## Y5Tl2B8 (R-3m)
r2SCAN+rVV10 results
volume: 14.8 Å3/atom

## orthorhombic TiAgO2F (Ima2)
DD-RSH-CAM with spin-orbit coupling results
offset of the lowest direct gap above the band gap calculated with DD-RSH-CAM: 0.12 eV

## monoclinic PtSi2 (P2_1/c)
r2SCAN results
compression modulus: 153 GPa

## TlBa2TaO6 (Fm-3m)
r2SCAN results
volume: 15.0 Å3/atom

## NbWB (Fmmm)
r2SCAN results
magnetization M: 0.00 μB/atom

## Hg32Be7RhSe40 (P-4)
r2SCAN+rVV10 results
compression modulus: 57 GPa

## rhombohedral In3Mg20Ba6 (R-3m), H_i
r2SCAN results
H binding energy (one added atom): 0.88 eV
ΔV_rel(H_i): -11.2 Å^3
ΔM_tot of the cell on adding one H atom: -1.06 Bohr magnetons

## orthorhombic Mo2C, (1 2 1)-oriented surface, slab: large
r2SCAN results
r²SCAN adsorption energy of H2O: -1.14 eV
r²SCAN adsorption energy of NH3: -1.62 eV
r2SCAN adsorption energy difference (H2O minus NH3): 0.48 eV

## trigonal SnZr3B5 (P-3m1), (0001)-oriented surface
r2SCAN results
E_surf: 0.55 J m⁻²

## orthorhombic BiAsTe3 (Fdd2)
r2SCAN+rVV10 results
magnetization M: 0.00 μB/atom

## triclinic Th2La4Cs2Ge5Se7 (P1)
PBEsol results
volume: 31.1 Å3/atom

## Sr2ZrGeO6 (R-3)
r2SCAN results
mass per unit volume: 5.82 g/cm3
energy relative to the most stable decomposition products: 3 meV/atom
E_coh: 6.07 eV atom⁻¹

## trigonal InCaS2Cl (P3m1), Na_Ca
r2SCAN+rVV10, against HSE06's band edges results
remark: relaxed again to a c axis 7% shorter than its try's
acceptor transition level of the dopant relative to the valence-band maximum: 1.10 eV
deepest defect level measured from the nearest band edge: 1.10 eV

## rhombohedral Pa3LuN4 (R-3m)
r2SCAN results
shear modulus: 108 GPa
E: 279 GPa

## La32O31Se8S16F (Pmm2), no spin
r2SCAN results
volume: 20.5 Å3/atom

## monoclinic Mn3Ni10O16 (C2/m)
r2SCAN+U results
shear modulus: 89 GPa
E: 226 GPa

## NaSr14B5N15 (P4/m)
r2SCAN results
remark: the magnetic order is undecided
maximum local moment m_max: 0.21 Bohr magnetons
volume magnetization μ0M: 0.02 T
absolute value of the spin polarization at EF: 98 %
energy advantage of parallel spin alignment over the best alternative arrangement: 0.0 meV per magnetic atom

## tetragonal HfYSb (P4/nmm)
r2SCAN results
mass per unit volume: 8.61 g/cm3
energy relative to the most stable decomposition products: 81 meV/atom
E_coh: 5.19 eV atom⁻¹
electronic DOS g(EF): 0.79 per eV per atom

## full-Heusler Fe2TaAl (Fm-3m)
r2SCAN's harmonic phonons, and in part a learned potential's expansion of a structure that it relaxed and DFT didn't results
zero-point renormalization of the band gap (r2SCAN phonons): -45 meV
zero-point plus thermal band-gap renormalisation at 300 K (r²SCAN phonons): -74 meV
temperature derivative of the energy gap at T ≈ 300 K, with r²SCAN phonons: -0.171 meV/K

## monoclinic Zn2K4OS3 (Cm)
HSE06 results
formation energy: -1.20 eV atom⁻¹

## NaGaSe2 (I-42d), start: r²SCAN
GW (G0W0@r2SCAN) results
calculated energy gap: 3.44 eV

## Ba2CuTa3O10 (P4/mmm)
r2SCAN results
magnetization M: 0.00 μB/atom

## monoclinic LaSiO3 (P2_1/c), nonmagnetic calculation
r2SCAN results
mass per unit volume: 4.03 g/cm3
E_coh: 6.57 eV atom⁻¹

## Zr2Os3Ga (P63/mmc)
LDA results
shear modulus: 48 GPa
E: 135 GPa